[PBEsol] Fe (#229), (100) cleavage with H occupying interstitial sites on the fracture plane, H areal density 3.22 nm⁻², i.e. 1 per 4 in-plane primitive cells, uncharged cell, interlayer spacing 1.39 Å at the cut: traction (at a rigid opening of 2.2 Å) = 8.56 GPa
[HSE06] zinc-blende InAs (#216), W_In, charge state +1, 2 unpaired electrons: on-site force constant of W (in any direction) = 15.6 eV/Å²
[r2SCAN+rVV10] Ge(100)-(2×1) with coadsorbed OH and H (one pair per dimer, all OH along one edge of the dimer row), band of the rock of CH3 bonded to C (mixed with the rock of CH2 bonded to C and N; the lower in wavenumber of 2 such; one mode per cell) at the reacting site after the step O-H* + Hf(NEtMe)4 → O-Hf(NEtMe)3* + HNEtMe, simulation cell of 1.3 nm² (remark: the product may have lower forms): share of the named motion in the band = 45 %
[PBEsol] Si0.5Ge0.5(100) with OH on the Si atom and H on the Ge atom of every dimer, alternating sides along the row, band of the antisymmetric Hf-N stretch of N bonded to two C and Hf (mixed with the rock of CH3 bonded to N; symmetric N-C stretch of CH3 bonded to N; 2 modes per cell) at the reacting site after the step O-H* + Hf(NMe2)4 → O-Hf(NMe2)3* + HNMe2, simulation cell of 1.2 nm² (remark: not checked against measurements; one random arrangement of the alloy; the product may have lower forms): infrared intensity (per cell, field normal to the surface) = 1.1 km/mol
[rev-vdW-DF2] bare Mo(110), band of the symmetric W-F stretch of F bonded to Mo and W (one mode per cell) at the reacting site before the step WF4* → WF3* + F* (earlier: WF6 dissociates at its bond to F, then the fragment gives F to the face), 1.1 nm² cell: mean length of the stretching bonds = 1.977 Å
[r2SCAN+rVV10] amorphous SiO2 with 1.4 free OH per nm², etch step (*O)SiF3 + HF(g) + H2O(g) → *OH + H2O(g) + SiF4(g) (HF breaking the last Si-O back bond, with H2O as the proton's relay; once the site has reacted with 2 HF), at the Si that starts bonded to F at 1.56, F at 1.57, F at 1.58 and O at 1.59 Å, whose 1.59 Å bond breaks, 1.45 nm² cell (remark: one patch of a glass that a learned potential made; one site of one small amorphous model; the surface is metastable, as it has a lower form): change in the cell's outward dipole (after the step, with any gaseous product gone, from the surface before the step) = 0.19 e Å
[PBEsol on r2SCAN+rVV10 geometries] 6-cation-layer free-standing (0001) slab of hexagonal wurtzite GaN (P63mc), 2×2 slab, F⁻ on the positive side and H⁺ on the negative side, each at a coverage of 4 per 35 Å² (remark: not checked against measurements; the relaxation didn't fully converge; unsure, as the film's gap is nearly or fully closed in r2SCAN+rVV10; includes the effect of the field from its faces' net charge): excess energy per surface area (mean of both faces, relative to the crystal and free HF at 0 K) = 0.274 J/m², energy relative to the bulk wurtzite (P63mc) phase and free HF at 0 K = 50.1 meV per cation, energy change from the bare film (per pair of charges put on the faces, taking up HF, negative if favorable) = -3.081 eV
[r2SCAN] an O vacancy in amorphous Ga-Sn-Zn oxide (Ga:Sn:Zn = 1:2:4), Fermi level at the conduction band minimum, against ½O2 (remark: a learned potential made the glass; not checked against measurements; some of its traps are shallow in r2SCAN, and may ionise in a larger cell): standard deviation over sites of the formation energy (charge 0) = 0.58 eV
[RPBE//r2SCAN+rVV10] clean Al(100) surface after uptake of 12.6 N atoms/nm², reaction 1/2 N2(g) → N(surface), cell area 1.27 nm² (remark: r2SCAN+rVV10 missed its lab check; a rebuilt layer, which a real surface needn't reach): mean reaction energy (from zero up to this coverage) = -1.62 eV, mean reaction energy (from 9.4 per nm² up to this coverage) = -2.11 eV
[HSE06 on r2SCAN geometries] amorphous oxide with a metal composition of In:Ga:Zn = 1:4:1, Zn atom (bonded to 4 O at 1.87 to 2.26 Å), non-defective cell, melt-quench realization 4 (remark: such values missed their lab check; a learned potential made the glass): quadrupole coupling C_Q of ⁶⁷Zn = -39.2 MHz
[RPBE//rev-vdW-DF2] SiHCl3* dissociation to SiCl3* + H* on the (111) face of Si-terminated CoSi2 carrying 1.3 ⁱPr-amd per nm², 1.49 nm² cell, iPr-amd: N,N'-diisopropylacetamidinate (remark: the reactant is unbound in this method, so this means little): activation barrier from the adsorbed reactant = 1.83 eV
[r2SCAN+rVV10] a 5-atom Ta cluster on bare rutile TiO2(110) (remark: depends on the slab's thickness; this method missed its lab check; reactions weren't searched for, so a lower one may exist): energy of a form that breaks surface bonds, relative to the lowest intact form = -1.04 eV
[r2SCAN] vacancy on the Si site near the interface of SiO2 and relaxed Si0.25Ge0.75 (001), 8.0 Å deep in Si0.25Ge0.75 from interface 1, site coordinated by 3 Ge and 1 Si (remark: one site in one model; includes a wider rearrangement of the stack; not converged with the cell's size; the same calculation in HSE06 missed its lab check): effective correlation energy U (charge -1) = 0.19 eV, effective correlation energy U (charge -2) = 0.44 eV, effective correlation energy U (charge -3) = 0.31 eV
[LDA on PBEsol geometries] Ru (#194), hafnium atoms randomly occupying ruthenium lattice sites, 12.0 defects per 100 lattice sites: density of states at the Fermi level = 0.85 states/(eV atom)
[CCSD(T) with measured sublimation enthalpies] the reaction 6 AlH3(N(CH3)3)(g) + RhF6(g) → Rh(s) + 6 AlF(g) + 6 N(CH3)3(g) + 9 H2(g): reaction enthalpy at 298 K = -9.46 eV
[DD-PBE0 on HSE06 geometries] diamond cubic Si, S_Si–Sb_Si center, charge 0, spin 1/2, about C3v symmetry, nucleus: Si with 4 Si at 2.35 to 2.37 Å, 3.75 Å from the atom with the most spin, mean of 6 alike (remark: the cell is far too small for this state): net spin on the atom (in its Voronoi cell) = 0.013 electrons